Computed values

K2WO3S (C2/m) was studied in r²SCAN, where its electron mass (along b) equals 2.9 m_e, its electron mass (at 3° from [10−1]) equals 3.3 m_e and its electron mass (at 22° from the normal to the ab plane) equals 7.5 m_e.